Calculated properties

H₃LaRh (space group Pm-3m, no. 221) was studied in r2SCAN meta-GGA, where its atomic volume equals 10.9 Å³/atom. Within HSE06 hybrid DFT, SrCa2Cl6 (space group P-31m) is found to have a calculated smallest direct band-gap energy Eg,dir of 6.99 eV. Pb₂Pt₃Te₂ (space group P-3m1, no. 164) was studied in r2SCAN+rVV10, where its density equals 12.82 g/cm³, its E_compound − E_competing phases equals 55 meV per atom, its atomisation energy per atom equals 4.54 eV/atom and its DOS at EF equals 0.43 per eV per atom. LaOPRu (space group P4/nmm, no. 129) was studied in r2SCAN meta-GGA, where its density equals 6.84 g/cm³, its E_compound − E_competing phases equals -132 meV per atom, its atomisation energy per atom equals 6.37 eV/atom and its DOS at EF equals 0.30 per eV per atom. Within r2SCAN meta-GGA, LiMgPt₂ (space group Fm-3m, no. 225) is found to have a calculated bandgap energy of 0.00 eV. Within r2SCAN, from the optical spectrum, GaIrMn (space group I-4m2, no. 119) is found to have an intraband plasma energy ħω_p of 2.69 eV. CuTe₆Zr₃ (space group P2₁/m, no. 11) was studied in r2SCAN meta-GGA, where its density equals 6.03 g/cm³, its E_compound − E_competing phases equals 43 meV per atom, its atomisation energy per atom equals 4.37 eV/atom and its DOS at EF equals 0.31 per eV per atom. Within r2SCAN meta-GGA, Cu₂F₅K (space group Cmmm, no. 65) is found to have a largest site-resolved magnetic moment of 0.72 μ_B, a magnetic polarization J of 0.00 T and an energy of the lowest non-ferromagnetic order relative to the ferromagnetic state of -82 meV per magnetic atom. Ga₃HMo₂Ti₃ (space group P6₃/mcm, no. 193) was studied in r2SCAN meta-GGA, where its atomic volume equals 14.2 Å³/atom. Within vdW-DF3-opt2, NbSeTe (space group P3m1, no. 156) is found to have a density of 6.97 g/cm³, an E_compound − E_competing phases of 51 meV per atom and a DOS at EF of 0.73 per eV per atom. HfTiInC (space group P63mc) was studied in r2SCAN+rVV10, where its atomic volume equals 16.2 Å³/atom. BaNb₂O₅ (space group I4₁/amd, no. 141) (wavelength: 633, thickness: 10) was studied in DFT (PBEsol), where its plasma energy (minimum over polarisation directions) equals 1.71 eV, its second-highest principal plasma energy divided by the highest equals 1, its optical transmission window width above the lowest-energy plasmon equals 1.29 eV, its reflectance at 633 nm equals 55 %, its −ε1/ε2 at 633 nm equals 0.38 and its L* equals 49. Within the Bethe-Salpeter equation (on r2SCAN's bands, from G0W0's gap), BLiO₂ (space group Cmc2₁, no. 36) (gap: G0W0) is found to have a calculated E_opt (lowest bright exciton, QP gap from G0W0) of 9.65 eV. Within DFT-LDA, SbTe₄Y (space group P4/nmm, no. 129) is found to have a density of 7.11 g/cm³ and a DOS at EF of 0.25 per eV per atom. LiPd2Sb (space group Fm-3m) was studied in r2SCAN, from the Fermi surface, where its mean plasma frequency equals 6.96 eV. Within r2SCAN meta-GGA, CaMn₂N₂ (space group P-3m1, no. 164) is found to have a me* of 1.32 m_e. Within r2SCAN meta-GGA, MgRh₂ (space group Fd-3m, no. 227) is found to have an atomic volume of 15.8 Å³/atom. Within r2SCAN+rVV10, Br₈Mn₃ (space group C2/m, no. 12) (remark: the magnetic order is undecided) is found to have a largest site-resolved magnetic moment of 4.37 μ_B, a magnetic polarization J of 0.13 T and an energy of the lowest non-ferromagnetic order relative to the ferromagnetic state of -2 meV per magnetic atom. ordered Ba₀.₅Sr₁.₅As (space group P-3m1, no. 164) was studied in r2SCAN, for the best-conducting or the mean polarisation, where its first plasmon energy Ep (best-conducting or mean polarisation) equals 0.93 eV. F₄H₂K₂Si (space group Imm2, no. 44) was studied in r2SCAN+rVV10, where its density equals 2.50 g/cm³, its E_compound − E_competing phases equals 4 meV per atom and its atomisation energy per atom equals 4.05 eV/atom. Within r2SCAN meta-GGA, CIn₇Nb₂ (space group R3m, no. 160) is found to have a density of 7.56 g/cm³, an atomisation energy per atom of 3.92 eV/atom and a DOS at EF of 0.36 per eV per atom. Within r2SCAN meta-GGA, B₂Lu₂N (space group R-3m, no. 166) is found to have a plasma energy (minimum over polarisation directions) of 3.37 eV, a solar-weighted absorptance of a planar surface of 61 %, a −ε1/ε2 at 633 nm of 0.00, a reflectance at 633 nm of 38 % and a light transmittance τv of a layer of thickness 10 nm under daylight illumination of 37 %. BeSnN2 (space group Pna21) was studied in r2SCAN meta-GGA, where its ΔHf equals -0.46 eV/atom. Al₂GeNa (space group Cmcm, no. 63) was studied in r2SCAN meta-GGA, where its degree of current spin polarization (negative when minority-spin dominated) equals 0.0 %, its min. plasma freq. over all directions equals 1.05 eV, its max. eigenvalue of the ωp tensor equals 5.45 eV, its electron mean free path–resistivity product λρ_0 equals 26.5 10⁻¹⁶ Ω m², its best-axis resistivity scaling figure of merit ρ0 × λ equals 14.7 10⁻¹⁶ Ω m² and its resistivity–mean free path product along the least favorable axis equals 278.7 10⁻¹⁶ Ω m². Within r2SCAN with the coupling to phonons, cubic Sn₃Y is found to have an electronic specific heat coefficient γ calculated with r2SCAN of 11.99 mJ/(mol K²). Within DFT (PBE), BeSiY (space group P6₃/mmc, no. 194) is found to have an atomic volume of 17.4 Å³/atom. RhSi₃Sr (space group I4mm, no. 107) was studied in r2SCAN meta-GGA, where its density equals 5.04 g/cm³, its E_compound − E_competing phases equals -1 meV per atom, its atomisation energy per atom equals 4.87 eV/atom and its DOS at EF equals 0.34 per eV per atom. F₄LuRb (space group Cmcm, no. 63) was studied in r2SCAN meta-GGA, where its density equals 4.75 g/cm³. Mo₂S₆SbTa (space group C2/m, no. 12) was studied in optB86b-vdW, where its density equals 5.75 g/cm³, its E_compound − E_competing phases equals 13 meV per atom and its DOS at EF equals 0.04 per eV per atom. Within r2SCAN with independent particles and HSE06's gap, where absorption reaches 1 per μm, ordered Cs₀.₅Rb₀.₅Br₃ (space group P2₁, no. 4) is found to have a photon energy at which the absorption coefficient reaches 1 μm⁻¹ of 3.08 eV. K₂Li₂P₄Th₃ (space group P3m1, no. 156) was studied in r2SCAN meta-GGA, where its density equals 4.94 g/cm³, its E_compound − E_competing phases equals 47 meV per atom, its atomisation energy per atom equals 4.44 eV/atom and its DOS at EF equals 0.52 per eV per atom. Within derived from r2SCAN and from Eliashberg theory (on PBEsol's linear response), fluorite-type CoSi2 (space group Fm-3m) is found to have a μ₀H_c(0 K) of 3 mT.